Crystal	Symmetry	Theory	Remark	Result
SrSi6	No. 63	r²SCAN	-	highest phonon frequency 436 cm-1; mean phonon frequency 254 cm-1; Debye temperature of the mean phonon frequency 486 K; widest phonon gap 11 cm-1; zero point energy 47.2 meV/atom; isochoric specific heat at 298 K 0.591 J/(g K)
GaRuSbO6	No. 102	r²SCAN	-	highest phonon frequency 791 cm-1; mean phonon frequency 409 cm-1; Debye temperature of the mean phonon frequency 784 K; widest phonon gap 56 cm-1; zero point energy 76.0 meV/atom; isochoric specific heat at 298 K 0.414 J/(g K)
quadruple perovskite LaCu3Ru4O12	-	r²SCAN	may be too low, without LO-TO splitting	highest phonon frequency 587 cm-1
stannite Cu2ZnGeSe4	-	r²SCAN	may be too low, without LO-TO splitting	highest phonon frequency 277 cm-1
YScN2	No. 166	r²SCAN	-	highest phonon frequency 620 cm-1; mean phonon frequency 331 cm-1; Debye temperature of the mean phonon frequency 634 K; widest phonon gap 0 cm-1; zero point energy 61.5 meV/atom; isochoric specific heat at 298 K 0.492 J/(g K)
Mg2SeS	No. 156	r²SCAN	-	highest phonon frequency 396 cm-1; highest longitudinal phonon frequency at gamma 396 cm-1; mean phonon frequency 218 cm-1; Debye temperature of the mean phonon frequency 419 K; widest phonon gap 24 cm-1; zero point energy 40.6 meV/atom
SrRuO3	No. 8	r²SCAN	has imaginary modes; may be too low, without LO-TO splitting	highest phonon frequency 673 cm-1
FeCo3Al4	P4/mmm	r²SCAN	-	highest phonon frequency 431 cm-1; mean phonon frequency 276 cm-1; Debye temperature of the mean phonon frequency 530 K; widest phonon gap 15 cm-1; zero point energy 51.4 meV/atom; isochoric specific heat at 298 K 0.502 J/(g K)